Computed values

CO2 adsorbed on Si-terminated tetragonal MoSi2(112) precovered with 7.3 O per nm², 1.24 nm² cell
functional: rev-vdW-DF2
remark: this method missed its lab check on clean surfaces; the surface itself rearranges; the layer rearranges into a lower form than its reference; the layer has a lower arrangement that the search missed; may include a further rebuilding of the surface
adsorption energy, with more negative values meaning stronger binding: -1.83 eV
change in adsorption energy relative to the clean surface (positive = weaker binding): -0.99 eV

the gas-phase reaction Ru(chd)(CO)3 → Ru(CO)3 + chd, chd: 1,3-cyclohexadiene
functional: CCSD(T)//PBE0-D3(BJ)
remark: not checked against measurements
ΔH_298K of reaction: 283.1 kJ/mol

α-Al2O3 [R-3c], interstitial W, in its lowest form at each charge
functional: hybrid DFT (HSE06)
remark: the supercell may bias an open shell's anisotropy; not checked against measurements
change in charged-state formation energy at EF = VBM, q = +1, hydrostatic ΔV/V = -1.5%: 486 meV
change in charged-state formation energy at EF = VBM, q = +1, hydrostatic ΔV/V = +1.5%: -476 meV
formation enthalpy change of the defect in charge state +1 with -2% equibiaxial strain in the (001) plane, Fermi energy at the valence-band edge: 1010 meV
formation enthalpy change of the defect in charge state +1 with +2% equibiaxial strain in the (001) plane, Fermi energy at the valence-band edge: -790 meV
formation energy at -1% strain under [100] uniaxial stress relative to the unstrained crystal, charge state +1, energetically most favourable orientation, Fermi level at the valence band maximum: 163 meV
formation energy at +1% strain under [100] uniaxial stress relative to the unstrained crystal, charge state +1, energetically most favourable orientation, Fermi level at the valence band maximum: -164 meV

low-density amorphous InGaZnO4 (5.53 g/cm³), Ga atom (neighbours O at 1.83, 1.84, 1.86 and 1.90 Å; nearest metal Zn at 3.02 Å; 4.4 Å from the defect) at an O vacancy (charge +1; the missing O was bonded to 2 Ga and 2 Zn; nearest metals Zn at 1.8 Å, Ga at 2.1 Å, Ga at 2.4 Å, Zn at 2.6 Å and Ga at 3.1 Å)
functional: DFT (r2SCAN)
remark: not checked against measurements; a learned potential made the glass; this method's Ga and In couplings were 30 to 70% too small in two measured radicals; the isotropic part lacks core polarization; this form is never the stable one in HSE06
a_iso for ⁶⁹Ga: 34.8 MHz
smallest-magnitude principal component of the ⁶⁹Ga HFC tensor: 31.7 MHz
principal ⁶⁹Ga HFCC (middle in magnitude): 31.9 MHz
⁶⁹Ga hyperfine coupling Azz (largest-magnitude principal value): 40.7 MHz